DFT results

* trigonal In3PSb2 (P3m1, No. 156): r²SCAN density 5.362 g/cm³, mean distance to the nearest neighbour 2.696 Å, lattice constant a 4.484 Å, lattice constant c 11.01 Å, mean distance from the In site to its 4 nearest neighbours 2.751 Å
* Li2HfBr6 (R-3): PBEsol bulk modulus 9 GPa